Calculations on SrGa2O4 in Pnma with HSE06 hybrid DFT yield a theoretical minimum direct band gap of 4.68 eV and a theoretical E_g (with SOC) of 4.68 eV. When SrGa2O4 (phase not stated) is measured, the optical gap is 4.7 eV (optical absorption).
Calculations on Al2CO in Pmc2_1 with r2SCAN meta-GGA yield an ε_elec from r2SCAN of 4.88.
Calculations on the (10-1) face of Mn2GeSi in P2_1 with r2SCAN meta-GGA yield a γ_surf of 1.30 J/m^2.
With DFT (PBEsol), we obtain for ZrZn3 in P6_3/mmc a cell volume per atom of 15.7 Å³ per atom.
Calculations on Li3Pd4Be16Al in P-43m with r2SCAN meta-GGA yield a ρλ product of 20.1 10⁻¹⁶ Ω m², a resistivity–mean free path product along the most favorable axis of 20.1 10⁻¹⁶ Ω m², a resistivity times electron mean free path along the axis where the product is largest of 20.1 10⁻¹⁶ Ω m² and a current spin polarization P (majority minus minority) of 0.00 %.
Calculations on Li2MgBi in Fm-3m with r2SCAN+rVV10 yield an E_f of -0.35 eV atom⁻¹.
With r2SCAN meta-GGA, we obtain for Ag2InAlTe4 in Pmn2_1 a crystallographic density D_x of 5.57 g cm⁻³, a formation energy with respect to competing phases of 11 meV/atom and a cohesive energy of 3.00 eV atom⁻¹.
Calculations on the (114) face of Mg8Ni3Mn2O13 in P1 with r2SCAN+U yield a γ_surf of 1.03 J/m^2.
Calculations on CaLaO2 in I4_1/amd with r2SCAN meta-GGA yield a total magnetic moment per atom of 0.00 μ_B/atom.
Calculations on ZnBe3Se4 in I-42m (carriers: holes) with a thermal average over PBEsol's bands (fitted to HSE06's, with spin-orbit coupling) yield a HSE06 hole conductivity mass m*_cond of 0.637 m₀.
With HSE06 hybrid DFT, we obtain for GePo in P2_13 a theoretical minimum direct band gap of 0.87 eV.
Calculations on Mg6NbO8 in Cmmm with r2SCAN with independent particles and G0W0's gap, where absorption reaches 1 per μm (remark: by direct transitions alone, 2.19 eV above the indirect gap) yield a photon energy at α = 1 × 10⁴ cm⁻¹ of 4.80 eV.
Calculations on the (3-2-12) face of Sn4O3F2 in R3 with r2SCAN+rVV10 yield a γ_surf of 0.25 J/m^2.
Calculations on Al2SiO5 in Pnnm (temperature: 600) with r2SCAN meta-GGA yield a maximum directional lattice thermal conductivity at 600 K from the Boltzmann transport equation with r2SCAN of 7.38 W m⁻¹ K⁻¹, an isotopically pure average lattice thermal conductivity at 600 K (r2SCAN, BTE) of 5.79 W m⁻¹ K⁻¹, a four-phonon scattering rate of heat-carrying phonons normalized to their total rate at 600 K (Boltzmann equation, r2SCAN functional) of 10.7 %, a Λ at κ_cum/κ_L = 0.5 (r2SCAN phonon BTE, 600 K) of 20.0 nm, an aa component of the lattice thermal conductivity tensor at 600 K (BTE with r2SCAN force constants) of 3.90 W m⁻¹ K⁻¹ and a b-axis κ_l at T = 600 K obtained by solving the BTE with the r²SCAN functional of 6.01 W m⁻¹ K⁻¹.
With Boltzmann equation in r2SCAN, we obtain for Cu2ZnGeTeS3 in Cm an off-diagonal share of the lattice thermal conductivity at 300 K from r2SCAN Boltzmann transport of 1.76 %, a κ_L anisotropy (max/min) at 300 K from the r²SCAN phonon BTE of 1.25, a lattice thermal conductivity along the least conductive direction at 300 K (BTE, r2SCAN) of 5.82 W m⁻¹ K⁻¹, an average phonon linewidth-to-frequency ratio at 300 K from the Boltzmann transport equation with r2SCAN of 2.70 % and an average lattice thermal conductivity at 300 K from the Boltzmann transport equation with r2SCAN of 6.49 W m⁻¹ K⁻¹.
With HSE06 with spin-orbit coupling where it matters, over all directions, we obtain for HgGa2Ge2Si4Se2 in P-3m1 an effective mass of electrons of 0.27 m₀.
With Boltzmann equation in PET-MAD, on a structure that the potential relaxed and DFT didn't, we obtain for Mg7Ge2Bi2 in Fd-3m (temperature: 300) a ratio of coherences' conductivity κ_C to total lattice thermal conductivity at 300 K (Boltzmann equation, machine-learned force field) of 25.33 %, a τ_4ph⁻¹/τ_tot⁻¹ for heat-carrying phonons at T = 300 K (machine-learned potential, Boltzmann equation) of 6.9 %, a phonon mean-free-path at a normalised accumulated thermal conductivity of 0.5 at 300 K (Peierls–Boltzmann equation, ML interatomic potential) of 8.5 nm, an aa component of the lattice thermal conductivity tensor at 300 K (phonon Boltzmann equation, ML interatomic potential) of 1.10 W m⁻¹ K⁻¹, a lattice contribution to the thermal conductivity along b at 300 K (Boltzmann transport, ML interatomic potential) of 1.10 W m⁻¹ K⁻¹ and a κ_ph ∥ c (300 K, BTE, ML potential) of 1.10 W m⁻¹ K⁻¹.
Calculations on CaPt3Si in P4mm with r2SCAN meta-GGA yield a cell volume per atom of 17.9 Å³ per atom.
Calculations on Tl2AgBrCl2 in Pnma with r2SCAN meta-GGA yield a formation energy with respect to competing phases of 13 meV/atom.
Calculations on LiBaTe2 in P4/nmm with r2SCAN+rVV10 yield a cell volume per atom of 31.4 Å³ per atom.
With r2SCAN, with a whole hole, we obtain for Ca4(O2)F6 in P6_3/mmc (element: O, hole: whole) a first-inflection energy of the oxygen K absorption edge with a full 1s core hole of 531.5 eV, an O K-edge first-peak energy with a full core hole of 531.8 eV, an O K-edge XANES first-peak cross section (full core hole) of 4.239 Mb and an energy of the strongest O K-edge peak (full core hole) of 531.8 eV.
Calculations on GeSe in R3m with r2SCAN+rVV10 yield an E_f of -0.21 eV atom⁻¹. Measurements on GeSe (Pnma) find a formation enthalpy of -50.3 kJ/mol (298.15 K, fluorine combustion calorimetry).
With HSE06 hybrid DFT, we obtain for GaAl2SI5 in P-1 a theoretical minimum direct band gap of 3.90 eV.
Calculations on TlH2PO4 in P-1 with r2SCAN+rVV10 yield a crystallographic density D_x of 4.98 g cm⁻³, a formation energy with respect to competing phases of -15 meV/atom and a cohesive energy of 4.44 eV atom⁻¹. As measured, TlH2PO4 (monoclinic, P21/c) has a density of 4.726 g/cm³.
With r2SCAN meta-GGA, we obtain for the (100) face of GeSi2N2 in Cmc2_1 a γ_surf of 1.83 J/m^2.
With Boltzmann equation in PET-MAD, on a structure that the potential relaxed and DFT didn't, we obtain for IrPTe in Pmn21 (temperature: 300) a ratio of coherences' conductivity κ_C to total lattice thermal conductivity at 300 K (Boltzmann equation, machine-learned force field) of 0.05 %, a τ_4ph⁻¹/τ_tot⁻¹ for heat-carrying phonons at T = 300 K (machine-learned potential, Boltzmann equation) of 3.8 %, a phonon mean-free-path at a normalised accumulated thermal conductivity of 0.5 at 300 K (Peierls–Boltzmann equation, ML interatomic potential) of 132.5 nm, an aa component of the lattice thermal conductivity tensor at 300 K (phonon Boltzmann equation, ML interatomic potential) of 44.95 W m⁻¹ K⁻¹, a lattice contribution to the thermal conductivity along b at 300 K (Boltzmann transport, ML interatomic potential) of 30.85 W m⁻¹ K⁻¹ and a κ_ph ∥ c (300 K, BTE, ML potential) of 37.35 W m⁻¹ K⁻¹.
Calculations on Al3Se4 in P-3m1 with r2SCAN+rVV10, from the optical spectrum yield a Drude plasma frequency of 3.33 eV.
With DFT (PBEsol), we obtain for PdAu3Be3 in R3c a theoretical E_g of 0.00 eV.
Calculations on La3Sc2Al3O12 in Ia-3d with HSE06 hybrid DFT yield a cell volume per atom of 12.8 Å³ per atom.
With r2SCAN meta-GGA, we obtain for ZnSb2O4 in P42/mbc (remark: no self-trapped carrier was found) an energy gain on self-trapping of an excess electron of 0.00 eV.
With r2SCAN meta-GGA, we obtain for ScCoSn in P-62m a shear elastic modulus of 65 GPa and a modulus of elasticity in tension of 162 GPa.
With PBE0, we obtain for SrAl2O(BO3)2 in R32 a theoretical minimum direct band gap of 7.18 eV, a crystallographic density D_x of 2.73 g cm⁻³ and a formation energy with respect to competing phases of 5 meV/atom.